We ran r²SCAN on r²SCAN+rVV10 geometries on one CH4 molecule in As<sub>2</sub>Se<sub>3</sub> glass (min.-energy site, 1 cell, d(center–nearest atom) = 2.97 Å in pristine glass, min. contact d(H···Se) = 2.78 Å) (remark: not checked against measurements; a learned potential made the glass) and found that its solution energy (from the free gas, negative if bound) is 0.17 eV.
When one B atom captured by the N monovacancy in tetragonal dititanium nitride (Ti<sub>2</sub>N) [P4<sub>2</sub>/mnm] (6 Ti around B, vacancy creation plus B insertion, α-boron and elemental N reservoirs) is calculated with RPBE on rescaled r²SCAN geometries (remark: not checked against measurements), the solution energy (without zero-point energy) is 2.48 eV.
When interstitial Sc in Ta4N5 [I4/m] is calculated with DFT (r2SCAN) (remark: not checked against measurements), the solution energy (against bulk Sc) is -1.65 eV.
We ran HSE06 on r²SCAN geometries on an extra Ag atom in amorphous Si4O5N2 (charge +2, Fermi level at mid-gap, mean over cells' lowest sites) (remark: not checked against measurements; a learned potential made the glass; charge or spin leaves the guest in some cells) and found that its solution energy (against a free Ag atom) is 2.23 eV.